First-principles data

LiAlC2O6 (R-3) by r²SCAN => calculated min. direct gap 6.011 eV
monoclinic platinum iridium silicide (Pt3IrSi4) (Cm, no. 8), -1.5% uniaxial deformation along [001], cell otherwise fixed by PBEsol => D(E) averaged from about 0.4 eV below to about 0.4 eV above EF 0.214 states/eV per atom, total energy per atom referenced to zero strain 3.595 meV per atom, tension-positive uniaxial stress -5.279 GPa
monoclinic tantalum vanadium oxide (TaVO5) (Pm, no. 6) by r2SCAN0 => calculated min. direct gap 3.450 eV
Sn2GeSiO8 (Cmm2), -3% uniaxial strain along [001] by PBEsol => longest O bond length in the first coordination shell 2.038 Å, strain averaged over the two transverse directions 1.082 %